an isolated slab with 5 metal-atom layers built from bulk P21/c HfO2 in the (111) orientation (uncapped, biaxial strain: -1.5%) was studied in r²SCAN+rVV10 (remark: this method missed its lab check), where its surface relaxation of the metal-layer spacing d_1,2 compared with the bulk crystal (first layer outermost, mean of both surfaces) equals 0.1 % and its surface relaxation of the metal-layer spacing d_2,3 compared with the bulk crystal (first layer outermost, mean of both surfaces) equals 0.4 %. a free-standing (010) film of 8 cation layers cut from antipolar orthorhombic (Pbca) ZrO2 (indexed on a 10.1 × 5.3 × 5.1 Å cell, bare) was studied in r²SCAN+rVV10 (remark: this method missed its lab check), where its surface relaxation of the metal-layer spacing d_1,2 compared with the bulk crystal (first layer outermost, mean of both surfaces) equals -4.2 %, its surface relaxation of the metal-layer spacing d_2,3 compared with the bulk crystal (first layer outermost, mean of both surfaces) equals 0.5 %, its surface relaxation of the metal-layer spacing d_3,4 compared with the bulk crystal (first layer outermost, mean of both surfaces) equals 0.1 % and its surface relaxation of the metal-layer spacing d_4,5 compared with the bulk crystal (first layer outermost, mean of both surfaces) equals -0.1 %.